Within HSE06-D3(BJ) on r2SCAN+rVV10 geometries, a bilayer of GaSe-type In2SeTe (Se-In-In-Te from the bottom) in AbbA AccA stacking (sites lettered from the bottom, anions in capitals) (remark: not checked against measurements) is found to have a Δφ (electrostatic potential in vacuum, above minus below) of 575.0 mV.

HCOO adsorbed on C$_{6}$H$_{6}$-precovered Mo(321) with 1.2 C$_{6}$H$_{6}$ per nm² (surface cell area 1.67 nm²) was studied in rev-vdW-DF2 (remark: this method missed its lab check on clean surfaces), where its formation energy referenced to gas-phase H$_{2}$O, CH$_{4}$ and H$_{2}$ equals -0.47 eV.

A surface O atom (bonded to 3 Zr, and to Zr of the adsorbate; 0.3 Å below the adsorbate-free surface's top heavy atom) beside intact adsorbed ZrCp(NMe2)3 on bare ($\bar{1}$11) surface of monoclinic ZrO$_{2}$ (adsorbed at an areal density of 0.75/nm²) was studied in HSE06 ΔSCF on r2SCAN+rVV10 geometries (remark: its lab check passed, but had no case like this), where its O 1s core-level binding energy (CLBE, from the surface's pre-adsorption vacuum level, aligned to one measured peak) equals 535.42 eV and its O 1s chemical shift referenced to the substrate's own O 1s line equals 0.24 eV.

substitutional N on an O site near the amorphous Al$_{2}$O$_{3}$/amorphous InGaZnO$_{4}$ interface (0.6 Å from interface 2 in a-InGaZnO$_{4}$, coordinated by 1 Al, 1 Ga and 1 In) was studied in DFT-r2SCAN (remark: one site in one model; one charge is only metastable; the glass itself may hold the carrier; the same calculation in HSE06 missed its lab check), where its E(0/-1) − E$_{V}$, with E$_{V}$ of amorphous InGaZnO$_{4}$ equals 1.53 eV.

An In atom (with a share of the trapped electrons; neighbours O at 2.28, 2.29, 2.34 and 2.42 Å; H at 2.30 Å; nearest metal Zn at 2.81 Å; 1.68 Å from the defect) at an O vacancy with one H 2.1 Å away (charge -1; as H on metal; the missing O was bonded to 3 In and 1 Zn; the metals nearest to the vacant site are Zn at 1.7 Å, In at 1.7 Å, In at 2.1 Å, In at 2.6 Å and Zn at 3.6 Å) in amorphous phase of In-Ga-Zn-O with 2:1:2 cation stoichiometry was studied in LAK on r2SCAN geometries (remark: such values missed their lab check, which had only other elements; a learned potential made the glass; it may ionize in a larger cell; metals trap two of the electrons, and in HSE06 such forms are almost never as stable as charge +1), where its ¹¹⁵In NMR quadrupolar coupling parameter C_Q equals -247 MHz and its asymmetry parameter η of the electric field gradient tensor equals 0.34.

An O atom (bonded to 3 Ga; to 2 Ga without the defect; 3.37 Å from the defect) at an O vacancy (charge +2; the missing O was bonded to 3 Ga; nearest metals Ga at 1.6 Å, Ga at 2.0 Å, Ga at 2.1 Å, In at 2.9 Å and Ga at 3.6 Å) in amorphous In-Ga oxide (In:Ga = 1:5) was studied in DFT-r2SCAN (remark: not checked against measurements; a learned potential made the glass; without the cell's charged background, about 0.2 eV higher per unit of positive charge; with the core hole its sign may differ), where its initial-state chemical shift of the O 1s binding energy from its mean in the defect-free film equals 0.28 eV and its initial-state chemical shift of the O 1s XPS binding energy from the same atom's defect-free value equals 0.95 eV.

gaseous Bi(NH2)3 (name: triamidobismuth) was studied in G0W0@ωB97X-D3(BJ)//ωB97X-D3(BJ) (remark: not checked against measurements), where its binding energy of occupied level 2 counted down from the HOMO, degenerate levels counted once equals 9.8 eV, its binding energy of occupied level 3 counted down from the HOMO, degenerate levels counted once equals 11.1 eV, its binding energy of occupied level 4 counted down from the HOMO, degenerate levels counted once equals 12.5 eV, its binding energy of occupied level 5 counted down from the HOMO, degenerate levels counted once equals 15.7 eV, its binding energy of occupied level 6 counted down from the HOMO, degenerate levels counted once equals 18.4 eV and its binding energy of occupied level 7 counted down from the HOMO, degenerate levels counted once equals 25.5 eV.

heavily beryllium-doped BAs (F-43m, 1.1×10²¹ dopant atoms/cm³ on 3.12% of the boron sites) (periodically repeated neutral dopants, lattice constants fixed at the undoped r2SCAN values, no SOC) was studied in TASK on r2SCAN geometries (remark: the same calculation in HSE06 missed its lab check), where its calculated dopant-induced band-gap change ΔE$_{g}$ between host-derived band edges equals -0.051 eV.